DFT results

| Crystal | Symmetry | Method | Formation energy [eV per atom] | measured |
|---|---|---|---|---|
| NiY₄S₃ | R3̄m | r²SCAN | -1.76 | - |
| Cu₂Te₃ | C2/m | r2SCAN+rVV10 | 0.00 | - |
| Ga₅CuS₈ | C2 | r²SCAN | -0.79 | - |
| NiRuSe4 | P21/c | PBEsol | -0.36 | - |
| SnGeO₃ | R3̄ | r2SCAN+rVV10 | -1.72 | - |
| Be2TeS | I-42d | r2SCAN+rVV10 | -0.78 | - |
| Rh₅SrAs₂ | Immm | r²SCAN | -0.56 | - |
| Sc₂MnS₄ | Fd3̄m | r²SCAN | -1.90 | - |
| Bi₂PdCs₂ | Cmcm | r2SCAN+rVV10 | -0.51 | - |
| hexagonal Na₃P | P6₃/mmc | r²SCAN | -0.47 | formation enthalpy = -0.347 eV/atom (Na3As type) |
| HfS₂Cl₂ | C2/m | r2SCAN+D4 | -1.62 | - |
| V2P3O10 | P21/m | r2SCANh | -2.54 | - |